Calculated properties

[LAK on r²SCAN geometries] InGaZnO₄ in the amorphous state, O atom (bonded to 2 In, 1 Ga and 1 Zn; to 2 In and 2 Ga without the defect; 2.44 Å from the defect) at an O vacancy holding two H (charge 0; as two H on metals; the missing O was bonded to 1 In and 2 Ga; nearest metals Ga at 2.0 Å, Ga at 2.0 Å, In at 2.4 Å, Zn at 2.9 Å and Zn at 3.0 Å) (remark: such values missed their lab check; a learned potential made the glass): ¹⁷O NMR quadrupolar coupling parameter C_Q = 4.23 MHz
[LAK on r²SCAN geometries] amorphous In-Zn-O with In:Zn = 1:1, O atom (bonded to 2 In and 2 Zn; 3.04 Å from the defect) at interstitial H (charge -1; as H on metal; nearest metals In at 1.8 Å, Zn at 2.3 Å, Zn at 2.6 Å, Zn at 2.7 Å and In at 3.2 Å) (remark: such values missed their lab check; a learned potential made the glass; usually not the lowest form at this charge): ¹⁷O NMR quadrupolar coupling parameter C_Q = -1.26 MHz
[LAK on r²SCAN geometries] amorphous oxide with a metal composition of In:Ga:Zn = 2:1:3, O atom (bonded to 1 In and 3 Zn; 3.05 Å from the defect) at an O vacancy holding two H (charge 0; as two H on metals; the missing O was bonded to 1 In and 2 Zn; nearest metals Zn at 2.2 Å, In at 2.2 Å, Zn at 2.4 Å, In at 2.9 Å and Zn at 3.2 Å) (remark: such values missed their lab check; a learned potential made the glass; the sign means little, as η is near 1): ¹⁷O NMR quadrupolar coupling parameter C_Q = -1.63 MHz
[r2SCAN meta-GGA] amorphous In-Ga-Zn oxide (In:Ga:Zn = 1:3:2), O atom (bonded to 1 In, 1 Ga and 1 Zn; to 1 In, 1 Ga and 2 Zn without the defect; 2.39 Å from the defect) at an O vacancy (charge +2; the missing O was bonded to 2 In, 1 Ga and 1 Zn; nearest metals In at 2.1 Å, Ga at 2.2 Å, Zn at 2.5 Å, Zn at 3.6 Å and In at 3.6 Å) (remark: such values missed their lab check; a learned potential made the glass): ¹⁷O NMR quadrupolar coupling parameter C_Q = 5.14 MHz, quadrupolar asymmetry = 0.58
[HSE06 on r²SCAN geometries] amorphous In-Zn-O with In:Zn = 2:1, O atom (bonded to 3 In and 1 Zn; 3.47 Å from the defect) at an O vacancy holding two H (charge +2; as one H on metal and a hydroxyl; the missing O was bonded to 2 In and 2 Zn; nearest metals In at 2.0 Å, Zn at 2.1 Å, In at 2.7 Å, Zn at 3.3 Å and Zn at 3.4 Å) (remark: such values missed their lab check; a learned potential made the glass): ¹⁷O NMR quadrupolar coupling parameter C_Q = -2.00 MHz
[r²SCAN with semicore states] amorphous Ga-Zn oxide (Ga:Zn = 1:5), O atom (bonded to 1 Ga and 2 Zn at 1.85 to 1.98 Å), defect-free, quenched sample 1 (remark: such values missed their lab check; a learned potential made the glass): ¹⁷O NMR quadrupolar coupling parameter C_Q = 4.68 MHz
[r2SCAN meta-GGA] amorphous Ga-Zn-O with Ga:Zn = 5:1, O atom (bonded to 3 Ga; 2.92 Å from the defect) at an O vacancy holding one H (charge +1; as H on metal; the missing O was bonded to 3 Ga; nearest metals Ga at 1.8 Å, Ga at 2.2 Å, Ga at 2.4 Å, Ga at 3.3 Å and Ga at 3.5 Å) (remark: such values missed their lab check; a learned potential made the glass): ¹⁷O NMR quadrupolar coupling parameter C_Q = 5.03 MHz, quadrupolar asymmetry = 0.61
[r2SCAN meta-GGA] amorphous In-Ga-Zn oxide (In:Ga:Zn = 1:3:6), O atom (bonded to 1 In and 2 Zn; 3.63 Å from the defect) at an O vacancy holding one H (charge +1; as H on metal; the missing O was bonded to 2 In, 1 Ga and 1 Zn; nearest metals In at 1.8 Å, Zn at 2.2 Å, Ga at 2.2 Å, In at 2.5 Å and Zn at 3.4 Å) (remark: such values missed their lab check; a learned potential made the glass; includes a lasting rearrangement of the glass): ¹⁷O NMR quadrupolar coupling parameter C_Q = 4.56 MHz, quadrupolar asymmetry = 0.85
[HSE06 on r²SCAN geometries] amorphous In-Ga-Zn oxide (In:Ga:Zn = 1:1:2), O atom (bonded to 1 Ga and 3 Zn; 3.34 Å from the defect) at interstitial H (charge +1; as a hydroxyl; nearest metals Zn at 2.2 Å, Zn at 2.4 Å, Zn at 2.5 Å, Ga at 2.5 Å and In at 2.7 Å) (remark: such values missed their lab check; a learned potential made the glass): ¹⁷O NMR quadrupolar coupling parameter C_Q = -0.87 MHz
[LAK on r²SCAN geometries] amorphous In-Ga-O with In:Ga = 3:1, O atom (bonded to 4 In; 3.49 Å from the defect) at an O vacancy (charge 0; the missing O was bonded to 4 In; nearest metals In at 1.8 Å, In at 2.2 Å, In at 2.3 Å, In at 2.4 Å and Ga at 3.6 Å) (remark: such values missed their lab check; a learned potential made the glass; the sign means little, as η is near 1): ¹⁷O NMR quadrupolar coupling parameter C_Q = 2.38 MHz
[r2SCAN meta-GGA] amorphous oxide with a metal composition of In:Ga:Zn = 3:1:2, O atom (of a hydroxyl; neighbours Zn at 1.99 Å (which has 4 O), Zn at 2.04 Å (3 O), In at 2.40 Å (6 O); H at 0.995 Å; 1.0 Å from the defect) at interstitial H (charge -1; as a hydroxyl; nearest metals Zn at 2.4 Å, Zn at 2.4 Å, Zn at 2.5 Å, In at 2.8 Å and In at 2.9 Å) (remark: such values missed their lab check; a learned potential made the glass; metals trap two of the electrons, and in HSE06 such forms are almost never as stable as charge +1): ¹⁷O NMR quadrupolar coupling parameter C_Q = -4.24 MHz, quadrupolar asymmetry = 0.32
[r²SCAN with semicore states] Ga₂O₃ in the amorphous state, O atom (bonded to 3 Ga at 1.83 to 1.95 Å) (the lower in coupling of 2 such), defect-free, quenched sample 1 (remark: such values missed their lab check; a learned potential made the glass): ¹⁷O NMR quadrupolar coupling parameter C_Q = -4.74 MHz
[LAK on r²SCAN geometries] amorphous oxide with a metal composition of In:Ga:Zn = 4:2:3, O atom (bonded to 3 In and 1 Zn at 2.10 to 2.17 Å), defect-free, quenched sample 3 (remark: such values missed their lab check; a learned potential made the glass): ¹⁷O NMR quadrupolar coupling parameter C_Q = 2.54 MHz
[LAK on r²SCAN geometries] amorphous oxide with a metal composition of In:Ga:Zn = 3:1:1, O atom (bonded to 1 In, 1 Ga and 1 Zn; to 2 In, 1 Ga and 1 Zn without the defect; 2.56 Å from the defect) at an O vacancy (charge +2; the missing O was bonded to 2 In and 2 Zn; nearest metals Zn at 2.2 Å, Zn at 2.7 Å, In at 2.9 Å, Ga at 3.1 Å and Ga at 3.1 Å) (remark: such values missed their lab check; a learned potential made the glass): ¹⁷O NMR quadrupolar coupling parameter C_Q = 4.96 MHz
[HSE06 on r²SCAN geometries] amorphous In-Ga-Zn oxide (In:Ga:Zn = 1:4:1), O atom (bonded to 4 Ga; 3.47 Å from the defect) at an O vacancy holding two H (charge +2; as one H on metal and a hydroxyl; the missing O was bonded to 3 Ga; nearest metals Ga at 1.8 Å, Ga at 2.4 Å, Ga at 2.8 Å, Ga at 2.9 Å and Ga at 3.1 Å) (remark: such values missed their lab check; a learned potential made the glass): ¹⁷O NMR quadrupolar coupling parameter C_Q = 3.30 MHz
[r²SCAN with semicore states] amorphous oxide with a metal composition of In:Ga:Zn = 1:1:4, O atom (bonded to 1 In and 3 Zn at 1.96 to 2.22 Å), defect-free, quenched sample 1 (remark: such values missed their lab check; a learned potential made the glass): ¹⁷O NMR quadrupolar coupling parameter C_Q = -3.45 MHz
[r2SCAN meta-GGA] amorphous oxide with a metal composition of In:Ga:Zn = 2:2:1, O atom (bonded to 3 In; 3.83 Å from the defect) at interstitial H (charge -1; as H on metal; nearest metals In at 1.9 Å, In at 2.0 Å, Ga at 2.6 Å, Ga at 3.1 Å and In at 3.1 Å) (remark: such values missed their lab check; a learned potential made the glass; usually not the lowest form at this charge): ¹⁷O NMR quadrupolar coupling parameter C_Q = 3.46 MHz, quadrupolar asymmetry = 0.18
[r2SCAN meta-GGA] amorphous oxide with a metal composition of In:Ga:Zn = 1:2:1, O atom (bonded to 1 In, 2 Ga and 1 Zn at 1.87 to 2.61 Å), defect-free, quenched sample 4 (remark: such values missed their lab check; a learned potential made the glass): ¹⁷O NMR quadrupolar coupling parameter C_Q = 3.79 MHz, quadrupolar asymmetry = 0.39
[r2SCAN meta-GGA] amorphous In-Ga-Zn oxide (In:Ga:Zn = 4:1:1), O atom (bonded to 1 In and 2 Ga; 3.38 Å from the defect) at interstitial H (charge -1; as a hydroxyl; nearest metals In at 2.6 Å, In at 2.6 Å, Zn at 2.7 Å, In at 2.8 Å and In at 2.8 Å) (remark: such values missed their lab check; a learned potential made the glass; metals trap two of the electrons, and in HSE06 such forms are almost never as stable as charge +1): ¹⁷O NMR quadrupolar coupling parameter C_Q = 5.11 MHz, quadrupolar asymmetry = 0.62
[r2SCAN meta-GGA] amorphous oxide with a metal composition of In:Ga:Zn = 2:1:1, O atom (bonded to 1 In, 1 Ga and 1 Zn; to 2 In and 1 Ga without the defect; 3.81 Å from the defect) at an O vacancy holding one H (charge -1; as H on metal; the missing O was bonded to 3 In and 1 Zn; nearest metals Zn at 1.8 Å, In at 2.2 Å, In at 2.7 Å, In at 2.8 Å and In at 3.4 Å) (remark: such values missed their lab check; a learned potential made the glass; it may ionize in a larger cell; metals trap two of the electrons, and in HSE06 such forms are almost never as stable as charge +1; the sign means little, as η is near 1): ¹⁷O NMR quadrupolar coupling parameter C_Q = 3.54 MHz, quadrupolar asymmetry = 0.97
[r2SCAN meta-GGA] amorphous oxide with a metal composition of In:Ga:Zn = 10:1:1, O atom (bonded to 3 In and 1 Zn at 2.13 to 2.24 Å), defect-free, quenched sample 2 (remark: such values missed their lab check; a learned potential made the glass): ¹⁷O NMR quadrupolar coupling parameter C_Q = 1.42 MHz, quadrupolar asymmetry = 0.30
[r2SCAN meta-GGA] amorphous In-Zn-O with In:Zn = 1:3, O atom (bonded to 1 In and 3 Zn; 2.50 Å from the defect) at an O vacancy holding one H (charge -1; as H on metal; the missing O was bonded to 1 In and 3 Zn; nearest metals Zn at 1.5 Å, Zn at 1.8 Å, In at 2.0 Å, Zn at 2.5 Å and Zn at 3.1 Å) (remark: such values missed their lab check; a learned potential made the glass; it may ionize in a larger cell; metals trap two of the electrons, and in HSE06 such forms are almost never as stable as charge +1): ¹⁷O NMR quadrupolar coupling parameter C_Q = 2.53 MHz, quadrupolar asymmetry = 0.69